Computed values

At the PBEsol level, lanthanum silver tungsten oxide (LaAgW₂O₈) [C2/m, #12] shows an a-axis length of 10.30 Å, a lattice parameter b of 11.13 Å, a lattice parameter c of 7.336 Å, a volumetric mass density of 7.545 g/cm^3, an average nearest-neighbor distance of 1.925 Å and a conventional unit-cell parameter β of 129.0 deg.